Simulation summary

- orthorhombic ordered Hf0.5Zr0.5O2 [No. 65], Bi-for-Zr substitution: r²SCAN shortest Bi–O separation, defect charge +1 2.11 Å, Δr(Bi) from the lattice site, q = +1 0.00 Å